Calculated properties

Crystal & Symmetry & Case & Method & Remark & Result \\
\hline
elementary step MoOF₄* → MoF₄* + O* on O-covered Mo(110) with 10.7 preadsorbed O atoms per nm² & - & 1.12 nm² surface supercell & rev-vdW-DF2 & this method missed its lab check on clean surfaces' barriers; the layer rearranges into a higher form than its reference, and a lower one may exist; an adsorbed state may be short-lived; the layer has a lower arrangement that the search missed & activation barrier from the adsorbed reactant 0.84 eV \\
GaAs & F-43m & Bi on As's site at the As core of the 30° Shockley partial, Burgers vector 1/6⟨112⟩, line along ⟨110⟩, glide plane (111), core structure: glide set, with its core atoms paired along the line, one defect per 16.0 Å of line & r2SCAN & not checked against measurements & transition level above the bulk valence band (0/-2, at the core) 0.60 eV \\
hydroxylated bixbyite In2O3(111), with 3.4 bridging OH per nm² & - & surface O atom (bonded to 2 In, and to Si of the adsorbate; level with the adsorbate-free surface's top heavy atom) beside the adsorbed product of the step O-H* + SiH(NMe2)3 → O-SiH(NMe2)2* + HNMe2, coverage 0.56 per nm² & r2SCAN on r2SCAN+rVV10 geometries & the product may have lower forms & Bader charge of O (ground state) -1.51 e; Bader charge of O (with the core hole, counting its charge) -0.89 e \\
AgCl in its bulk form & Fm-3m & etch reaction AgCl(s) + C2H6(g) → Ag(C2H5)(g) + HCl(g) & HSE06-D3(BJ)//r2SCAN+rVV10 & only r2SCAN+rVV10 has a lab check's verdict & overall reaction energy per atom removed 4.01 eV \\
rutile SnO2 & P42/mnm & Ni on Sn's site, net spin 3 μB at charge -1 and 2 μB at charge -2 & r2SCAN + one-dimensional multiphonon theory with HSE06 coupling & the spin is unsure; other routes probably dominate; such values missed their lab check badly, and real capture can be far faster & direct multiphonon capture cross-section at 300 K (electron capture at charge -1) 2.1e-21 cm² \\
SiO₂/Al₀.₂₅Ga₀.₇₅N stack with interfaces on the polar Al₀.₂₅Ga₀.₇₅N faces & - & N dangling bond (backed by two Al and one Ga) (charge 0; spin moment 1 μB; 1.0 Å into the Al0.25Ga0.75N from the interface at the N face (000-1) of Al0.25Ga0.75N; nearest its centre are N at 0.0 Å, Al at 1.9 Å and Al at 1.9 Å) in a stack & PBEsol on HSE06 geometries & atoms' shifts narrowly missed their lab check; one small model of the interface & initial-state N 1s binding-energy shift caused by the defect (one atom 0.0 Å from the defect's centre) 0.48 eV; initial-state Al 2p binding-energy shift caused by the defect (mean over 2 atoms 1.9 Å from the defect's centre) -0.08 eV; initial-state Ga 2p binding-energy shift caused by the defect (one atom 1.9 Å from the defect's centre) -0.03 eV; initial-state Ga 2p binding-energy shift caused by the defect (one atom 2.8 Å from the defect's centre) -0.02 eV; initial-state O 1s binding-energy shift caused by the defect (one atom 2.9 Å from the defect's centre) 0.11 eV; initial-state N 1s binding-energy shift caused by the defect (mean over 3 atoms 2.9 Å from the defect's centre) 0.02 eV \\
bilayer of BiTeCl (Te-Bi-Cl from the bottom) midway between AbC AcB and AbC BaC stacking & - & site letters run upward through the stack, cations lowercase and anions uppercase & HSE06-D3(BJ) on r2SCAN+rVV10 geometries & not checked against measurements; sensitive to the layer spacing, which this method didn't relax & energy relative to AbC AcB stacking 27.38 meV per unit cell \\
one Br atom on free-standing graphene with a four-atom hole (one C and its three neighbours) whose 6 rim atoms each carry one H & - & - & HSE06-D3(BJ) on r2SCAN+rVV10 geometries & r2SCAN+rVV10 missed the one such barrier measured; partly strain, at r2SCAN+rVV10's lattice constant & energy relative to the free atom (at the transition state for passing through) 0.85 eV; energy relative to ½ Br2 (at the transition state for passing through) 2.00 eV; energy relative to an adatom on the pristine sheet (at the transition state for passing through) 1.43 eV \\